Calculated properties

- tetragonal Co-Ni-Pt compound Co<sub>3</sub>Ni<sub>12</sub>Pt (space group No. 123): r²SCAN density of states at the Fermi level with spin-orbit coupling 1.09 per eV per atom, cohesive energy with SOC 4.62 eV atom⁻¹
- orthorhombic La-Pt-Au compound LaPt<sub>2</sub>Au<sub>3</sub> (space group No. 44): r²SCAN density of states at the Fermi level with spin-orbit coupling 0.19 per eV per atom